Calculated properties

Formula, Space group, System, Method, Remark, Result
gas-phase dissociation Co(acac)2⁻ → Co(acac)⁻ + acac, -, acac: acetylacetonato, ωB97M-V//ωB97X-D3(BJ), not checked against measurements; the double hybrid and the other functionals disagree; a ground state's spin is unsure, D(0 K) 4.27 eV
RuO4 adsorbed on α-quartz SiO2(0001) with 9.7 geminal silanols per nm², -, "coverage 0.70 per nm², intact", r2SCAN+rVV10, -, "deformation energy of the surface 0.01 eV; energy cost of distorting the adsorbate from its free geometry to its adsorbed geometry 0.01 eV; interaction energy between the deformed adsorbate and the deformed surface -0.42 eV; ΔEc,nl on adsorption (nonlocal dispersion term) -0.21 eV; ΔE_ZPE on adsorption 0.02 eV; ω_max of the adsorbate (harmonic) 985 1/cm"
the gas-phase dissociative electron attachment e⁻ + RhOF2 → RhOF + F⁻, -, -, B2GP-PLYP-D3(BJ)//ωB97X-D3(BJ), not checked against measurements, thermodynamic threshold energy at 0 K 0.15 eV
monoclinic gallia, -, "N_i, overall spin moment 0 μB when the defect charge is +3, 1 μB when it is +2, metastable arrangement when it is +3", r2SCAN, "the same atoms are lower as another defect; the host also self-traps holes; such barriers missed their lab check, and real ones can be far lower", "classical activation energy for hole capture at charge +2, from the CC diagram 0.19 eV; non-radiative hole-capture barrier by Marcus theory, starting from charge state +2 0.18 eV"
electron-impact dissociative attachment of YCl3(AsH3) gas forming YCl2(AsH3) and Cl⁻, -, -, ωB97M-V//ωB97X-D3(BJ), not checked against measurements, thermodynamic threshold energy at 0 K 2.16 eV
titanium disilicide, Fddd, "stoichiometric composition, axes labelled so that a < b < c", RPBE + transition-state theory with r2SCAN vibrations, the same calculation in r2SCAN missed its lab check on diffusion in compounds; leaves out a mechanism that could be faster; a lower path may exist, "Ea(Si, ∥ c, 300 °C) for net transport, non-tracer 2.63 eV; base-10 logarithm of the net-transport diffusion coefficient of silicon along [001], as distinct from its tracer value, in cm²/s at 100 °C -36.3; base-10 logarithm of the net-transport diffusion coefficient of silicon along [001], as distinct from its tracer value, in cm²/s at 300 °C -23.9; base-10 logarithm of the net-transport diffusion coefficient of silicon along [001], as distinct from its tracer value, in cm²/s at 400 °C -20.5"
β-ZrF4(-111), -, "reaction Zr* + 4 F* + TMEDA(g) → Zr vacancy + ZrF4(TMEDA)(g) (TMEDA = tetramethylethylenediamine) at a top Zr atom (originally bonded to 6 F), 1.80 nm² cell", HSE06-D3(BJ)//r2SCAN+rVV10, not checked against measurements, "overall reaction energy, normalised to the number of atoms removed 0.59 eV"
Mo atom dissolved interstitially in amorphous Zn2SiO4, -, "most stable site in each amorphous cell, cell-averaged", r2SCAN+rVV10 on r2SCAN geometries, "not checked against measurements; a learned potential made the glass; an electronic state is unsure; a charge between them is left out, as it didn't stay on the guest", trap level Et − Ev (1+/3+) 1.93 eV
cubic yttrium(III) oxide, Ia-3, "H_O, chemical potentials referenced to the elemental phases", HSE06, not checked against measurements, formation energy with the Fermi level at midgap 3.86 eV; equilibrium charge state for a mid-gap Fermi level 1 e; charge-state +1 formation energy (EF at the VB maximum) 1.04 eV; charge-state -1 formation energy (EF at the VB maximum) 10.88 eV
S at the coincidence interface of Ir(111) with bcc Ta(110), -, "substituting on the most compressed Ir site, one solute atom per 0.77 nm², matched at 6:5 surface cells, rotated by 19.5°, Ta strained by 0.8% and -1.3%", r2SCAN, "not checked against measurements; an idealized interface, with no sites tried inside the Ta", segregation energy relative to a substitutional site in bulk Ir (negative = favorable segregation) -0.60 eV
the reaction NH3* → NH2* + H* on Ir(111) precovered with 1.9 acac per nm², -, "1.61 nm² cell, acac: acetylacetonate", harmonic transition-state theory on r2SCAN+rVV10//rev-vdW-DF2, the same calculation in rev-vdW-DF2 missed its lab check on clean surfaces' barriers; any barrier to entering the layer is left out, "log10(reaction probability per collision from the gas) at 300 °C, site blocking by the layer ignored -1.0"
gas-phase reaction Bi(OMe)3 + NH3 → Bi(NH2)(OMe)2 + MeOH, -, -, CCSD(T)//PBE0-D3(BJ), not checked against measurements, ΔH_298K for the reaction 33.4 kJ/mol
Al2O3 on In0.5Ga0.5As(001) (As-term.), -, O atom (bonded to 4 Al at 1.85 to 1.93 Å; 5.6 Å into the amorphous Al2O3 from the interface) in a stack, PBEsol ΔSCF on HSE06 geometries, atoms' shifts narrowly missed their lab check; one small model of the interface; the alloy is an ordered stand-in, EB − ⟨EB⟩ for O 1s (average taken inside the amorphous Al2O3) -0.33 eV; initial-state component of the oxygen 1s chemical shift from the mean peak position inside the amorphous Al2O3 -0.50 eV; final-state contribution to the O 1s core-level shift relative to the mean line inside the amorphous Al2O3 0.17 eV
amorphous oxide of In and Ga in the atomic ratio 1:5, -, "Ga atom (bonded to 4 O; 3.33 Å from the defect) (the lower in coupling of 2 such) at an O vacancy (charge +2; the missing O was bonded to 3 Ga; nearest metals Ga at 2.0 Å, Ga at 2.1 Å, Ga at 2.5 Å, In at 3.0 Å and Ga at 3.3 Å)", HSE06 on r2SCAN geometries, "such values missed their lab check; a learned potential made the glass; the sign means little, as η is near 1", ⁷¹Ga NMR quadrupolar coupling parameter C_Q -18.9 MHz
amorphous form of InGaZnO4, -, "O atom (bonded to 2 In and 2 Ga; 3.12 Å from the defect) at an O vacancy holding one H (charge +1; as H on metal; the missing O was bonded to 3 In and 1 Zn; nearest metals Zn at 1.8 Å, In at 2.2 Å, In at 2.3 Å, In at 2.5 Å and Zn at 3.0 Å)", r2SCAN, "not checked against measurements; a learned potential made the glass; without the cell's charged background, about 0.2 eV higher per unit of positive charge; with the core hole its sign may differ", initial-state O 1s binding energy relative to the average for oxygen in the defect-free film -0.29 eV; initial-state O 1s core-level shift (CLS) from the same atom's binding energy in the pristine structure 0.07 eV
[FeF(H2O)5]²⁺(aq) ⇌ [FeF(OH)(H2O)4]⁺(aq) + H⁺(aq), -, -, PBE0-D3(BJ)/SMD//B3LYP-D4 with 12 explicit outer waters, the same calculation in ωB97M-V/SMD missed its lab check; the method's mean absolute error on like measurements is 2.2 log units, pKa value at 25 °C 0.9
tetragonal (P42/nmc) HfO2, -, "clamped to the polar phase's (011) plane at -3% biaxial strain, in its own lowest orientation", r2SCAN, "not checked against measurements; the tetragonal cell is distorted, and is tetragonal only on average", one third of the trace of the optical dielectric tensor 4.50
MoSi2, I4/mmm, "Co on Mo's site at the stacking fault on (110), with a shift of 1/4[1-11]", RPBE on r2SCAN geometries, not checked against measurements; this method finds another magnetic state, "E_seg at the site nearest the fault plane, negative for binding 0.195 eV; ΔE_seg (most favorable site near the fault, negative = segregation favored) 0.003 eV"
[AlCl2(H2O)4]⁺ dissolved in water, -, "geometry: octahedral, multiplicity: 1", B3LYP-D4/C-PCM with no outer waters, a structure keeps a stray imaginary mode, harmonic frequency of the highest-energy normal mode 3793 1/cm
H3O⁺-assisted cleavage of the Si–N bond of Si(NH2)(OH)2-N(SiH3)2 (a Si3N4 model cluster) by HF in water, -, "microsolvated by 3 additional H2O, c(preassociated etchant) = 1 mol/L, associative path", ωB97M-V/C-PCM//B3LYP-D4, this method missed its lab check, "reactant-complex free energy at 25 °C, referenced to the free reactants -15.5 kJ/mol; ΔG‡(TS1) vs. separated reactants (Si–F formation + H transfer, 25 °C) -5.5 kJ/mol; Gibbs free energy of the first intermediate (adduct) relative to the separated reactants at 25 °C -42.1 kJ/mol; G_rel of the 2nd TS (H transfer, 25 °C, reference: reactants at infinite separation) -8.4 kJ/mol; free energy of intermediate 2 (an adduct) with respect to the isolated reactants at 25 °C -61.1 kJ/mol; ΔG‡ for Si-N bond cleavage via TS3 measured from the separated reactants at 25 °C -49.5 kJ/mol"
"Al-doped, O-deficient Pca2_1 HfO2 with Al on 6.25% of cation sites and O vacancies on 1.56% (charge-compensating) plus 3.12% (uncompensated) of the O sites", -, "mechanically free, single Hf30Al2O61 SQS, monodomain, long axis as 1, polarization as 3, sign of P taken from the fluorite reference", PBEsol, not checked against measurements, elastic tensor component C11 363 GPa; elastic tensor component C22 373 GPa; elastic tensor component C33 373 GPa; elastic tensor component C23 131 GPa; elastic tensor component C13 118 GPa; elastic tensor component C12 146 GPa
decomposition of adsorbed Al(CH3)F to adsorbed AlF and adsorbed CH3 on Al/Ni-terminated NiAl(110), -, -, r2SCAN+rVV10//rev-vdW-DF2, the same calculation in rev-vdW-DF2 missed its lab check, forward activation barrier from the adsorbed reactant 0.92 eV
gaseous methanethiol (MeSH), -, "C atom (bonded to 3 H and S), in the isolated-molecule limit", r2SCAN on r2SCAN+rVV10 geometries, -, "ground-state q_Bader(C) -0.08 e; net Bader charge of the core-ionized carbon atom, core-hole charge included -1.11 e"
1/4 W4Cl16S4(s) → WCl4S(g), -, 2 formula units per primitive cell of the P21/c molecular crystal, r2SCAN-D4//rev-vdW-DF2, the same calculation in rev-vdW-DF2 missed its lab check on differences between like compounds, "static energy of sublimation ΔE_sub, phonons and molecular vibrations excluded 74.7 kJ/mol; enthalpy change on sublimation at 298 K 69.7 kJ/mol"